Simulation summary

Calculations on orthorhombic Pb₂InNbO₆ (lead indium niobium oxide) in Amm2 with SevenNet-0 (machine-learned potential) yield a lowest Γ-point phonon frequency excluding acoustic modes (imaginary reported as negative) of 48.39 1/cm.
With SevenNet-0 (machine-learned potential), we obtain for monoclinic Ga₃AlAs₂Bi₂ in Cm a lowest Γ-point phonon frequency excluding acoustic modes (imaginary reported as negative) of 39.59 1/cm.
With MACE-MPA-0+D3(BJ) (machine-learned potential), we obtain for hexagonal intermetallic Na₂MgSn in P6₃/mmc (-1% uniaxial strain along [0001]) a lowest Γ-point phonon frequency excluding acoustic modes (imaginary reported as negative) of 54.05 1/cm.
With MACE-MPA-0 (machine-learned potential), we obtain for orthorhombic Ti₃CoPd₂Ge₃ (titanium cobalt palladium germanide) in Amm2 a lowest Γ-point phonon frequency excluding acoustic modes (imaginary reported as negative) of 79.83 1/cm.